r2SCAN predicts that orthorhombic Tl2Cu2STe in Amm2 has an average electron effective mass of 0.16 mₑ. HSE06+D3(BJ) gives monoclinic C4H9N7 in P2_1/m an average electron effective mass of 1.95 mₑ. PBEsol gives rhombohedral Zn7S3Te4 in R3m a volume per atom of 24 Å3/atom. BEEF-vdW predicts that Mg2AgAlTe4 in I-42m (-1.5% biaxial strain in the (100) plane) has an average electron effective mass of 0.15 mₑ. PET-OMat-S (machine-learned potential) gives tetragonal Cs2RbVOF5 in I4mm a compression modulus of 31 GPa. PBEsol gives monoclinic Sr2PbB3P3O15 in C2 (+2% [100] uniaxial strain) a volume per atom of 12 Å3/atom. r²SCAN+D3(BJ) gives orthorhombic LuInS3 in Cmc2_1 a volume per atom of 25 Å3/atom. PBEsol predicts that orthorhombic AgCuHgGeSe4 in Ama2 has a volume per atom of 25 Å3/atom. r2SCAN predicts that tetragonal CsPbBr3 (biaxially strained by +2.4% in the (001) plane, cell otherwise fixed) has an average electron effective mass of 0.25 mₑ. HSE06 predicts that hexagonal BaSe in P6_3/mmc has a crystallographic density Dx of 4.986 g/cc, a ⟨dNN⟩ of 3.307 angstrom, a length of lattice vector a of 4.552 angstrom, a unit-cell edge length c of 8.028 angstrom and a mean distance d_avg of the 6 nearest atoms from the Se site of 3.307 angstrom. As measured, BaSe (cubic, Fm-3m) has a density of 5.02 g/cm³ (298 K). HSE06 predicts that rhombohedral SrLa2HfO6 in R-3 has an E_f of -3.5 eV per atom. EAM (force field) predicts that FeAu in R-3m has a volume per atom of 14 Å3/atom.